Task: estimate the DFT (r2SCAN) result for Ru2SrGe2 in I4/mmm, tetragonal.
Answer: 4d orbital population per Ru atom (occupied states) 7.6, centroid of the occupied Ru 4d PDOS (EF = 0) -2.09 eV, 4s orbital population per Ge atom (occupied states) 1.4, centroid of the occupied Ge 4s PDOS (EF = 0) -9.00 eV, 4p orbital population per Ge atom (occupied states) 2.9 and centroid of the occupied Ge 4p PDOS (EF = 0) -3.18 eV

Q: What does r2SCAN+rVV10 give for Y3SbTe2 in Immm?
A: The electronic density of states N(EF) with SO coupling is 0.47 per eV per atom.